* triclinic Ba$_{8}$Sr$_{7}$Bi$_{8}$In$_{8}$IrO$_{48}$ (space group P1): DFT (PBEsol) shear elastic modulus 54 GPa, Young's modulus 140 GPa
* monoclinic LaGa (space group C2/m): r2SCAN+rVV10 shear elastic modulus 20 GPa, Young's modulus 50 GPa